| formula | space group | system | method | average outward breathing displacement of the defect's nearest neighbours [Å] | largest displacement of a host atom [Å] |
|---|---|---|---|---|---|
| ordered W0.25Mo0.75Te2 | P-6m2 | neutral tellurium vacancy defect (Vac_Te) (site 4 of 4), 36-atom cell | rev-vdW-DF2 | -0.235 | 0.272 |
| WMoO6 | P4/nmm | neutral W-on-Mo antisite, 32-atom cell | GGA-PBEsol | 0.006 | 0.013 |
| ordered In0.4Ga0.6N | Cm | neutral nitrogen vacancy defect (Vac_N) (site 3 of 5), 30-atom cell | r2SCAN meta-GGA | -0.102 | 0.167 |
| cadmium metastannate (CdSnO3) | R32 | neutral tin vacancy defect (Vac_Sn), 30-atom cell | r2SCAN meta-GGA | 0.222 | 0.298 |
| NbW2 | I4/mmm | neutral antisite tungsten on the niobium sublattice (W_Nb), under -1.6% of biaxial strain in the (001) plane, 27-atom cell | GGA-PBE | -0.016 | 0.016 |
| rock-salt PbSe | Fm-3m | neutral Se-on-Pb antisite, 32-atom cell | r2SCAN meta-GGA | -0.010 | 0.010 |
| potassium tetrachloroplatinate(II) (K2PtCl4) | P4/mmm | neutral chlorine vacancy defect (Vac_Cl), 28-atom cell | r2SCAN meta-GGA | 0.005 | 0.157 |
| ordered Sn0.2Si0.8C | Cm | neutral antisite carbon on the silicon sublattice (C_Si) (site 1 of 4), 30-atom cell | DFT-LDA | -0.227 | 0.247 |
| ordered W0.5Mo0.5S2 | Pm | neutral antisite tungsten on the molybdenum sublattice (W_Mo), 36-atom cell | PBE+D3(BJ) | 0.001 | 0.006 |
| ordered Y3In0.5Al0.5N4 | C2/m | neutral yttrium vacancy defect (Vac_Y) (site 3 of 3), 32-atom cell | GGA-PBEsol | 0.173 | 0.245 |
| Hf2NbN3 | Immm | neutral N vacancy (site 2 of 2), 30-atom cell | GGA-PBEsol | 0.008 | 0.102 |
| MgZn4O5 | I-4 | neutral Zn vacancy, 30-atom cell | GGA-PBEsol | 0.208 | 0.221 |
| Ge3Si11 | R3m | neutral Si vacancy (site 7 of 11), 42-atom cell | GGA-PBEsol | -0.378 | 0.411 |
| RuAl | R-3m | neutral Al vacancy, under +1% of biaxial strain in the (111) plane, 32-atom cell | GGA-PBEsol | -0.071 | 0.137 |
| In3GaSe3S | P3m1 | neutral Ga-on-S antisite, 32-atom cell | PBE+D3(BJ) | -0.137 | 0.139 |
| Co2NiSi6 | P-3m1 | neutral Co-on-Ni antisite, 36-atom cell | GGA-PBEsol | -0.028 | 0.031 |
| ordered MoSe1.25S0.75 | P1 | neutral antisite selenium on the sulfur sublattice (Se_S) (site 1 of 3), 24-atom cell | r²SCAN+D3(BJ) | 0.022 | 0.023 |
| Zn3InGaO6 | R3m | neutral oxygen vacancy defect (Vac_O) (site 2 of 6), 33-atom cell | GGA-PBEsol | -0.132 | 0.237 |
| cadmium gallate spinel | - | neutral antisite cadmium on the gallium sublattice (Cd_Ga), 28-atom cell | GGA-PBE | 0.195 | 0.246 |
| TiPtGe | I-4m2 | neutral germanium vacancy defect (Vac_Ge), under +0.8% of biaxial strain in the (001) plane (on the ordered crystal's own axes), 24-atom cell | GGA-PBEsol | 0.032 | 0.039 |
| IGZO (InGaZnO4) | R3m | neutral zinc vacancy defect (Vac_Zn), 28-atom cell | GGA-PBEsol | 0.154 | 0.181 |
| SnHf3O8 | P3m1 | neutral O vacancy (site 4 of 4), 36-atom cell | DFT-LDA | -0.340 | 0.446 |
| ordered Cd0.5Zn0.5S0.5Se0.5 | R3m | neutral antisite cadmium on the zinc sublattice (Cd_Zn), 28-atom cell | GGA-PBEsol | 0.153 | 0.154 |
| ordered CdS0.75Se0.25 | P3m1 | neutral cadmium vacancy defect (Vac_Cd) (site 1 of 4), 32-atom cell | GGA-PBE | -0.076 | 0.243 |
| ordered Hf0.75Zr0.25O2 | P1 | neutral oxygen vacancy defect (Vac_O) (site 7 of 8), 24-atom cell | GGA-PBE | 0.001 | 0.072 |
| InAl2Sb3 | P1 | neutral indium vacancy defect (Vac_In) (site 1 of 2), 24-atom cell | r2SCAN meta-GGA | -0.192 | 0.261 |
| La2HfWO8 | Pc | neutral La vacancy (site 1 of 2), 24-atom cell | GGA-PBE | 0.223 | 0.457 |
| diniobium carbide (Nb2C) | P-3m1 | neutral niobium vacancy defect (Vac_Nb), 27-atom cell | GGA-PBE | 0.090 | 0.090 |
| 4H-zinc sulphide | P6_3mc | neutral sulfur vacancy defect (Vac_S) (site 2 of 2), under +1.6% of biaxial strain in the (0001) plane, 32-atom cell | GGA-PBEsol | -0.134 | 0.627 |
| Al3B5N8 | Cm | neutral aluminum vacancy defect (Vac_Al) (site 1 of 3), 32-atom cell | r2SCAN meta-GGA | 0.041 | 0.167 |
| Al3P2As | P3m1 | neutral antisite arsenic on the aluminum sublattice (As_Al) (next to 1 As and 3 P), under -1.2% of biaxial strain in the (0001) plane ({111} on the underlying cubic axes), 24-atom cell | GGA-PBEsol | 0.106 | 0.124 |
| ZnSnN2 | P-6m2 | neutral N vacancy (next to 2 Sn and 3 Zn), 32-atom cell | GGA-PBEsol | 0.048 | 0.797 |